Crystal, Functional, Closest atomic contact across the interface [angstrom], Interface dipole barrier [eV]
triclinic HfZrO4(110) [baddeleyite (110)] with a WTe2(001) overlayer, r2SCAN+rVV10, 2.91, -0.156
Bi2Se3(0001) with an YH2(111) overlayer, r2SCAN+rVV10, 2.77, -1.71
Rb2ZnCl4(001) with a TiAl(001) overlayer, r2SCAN+rVV10, 2.53, 2.60
TlInS2(0001) with a Co2FeAl(111) overlayer, r2SCAN+rVV10, 2.36, 0.831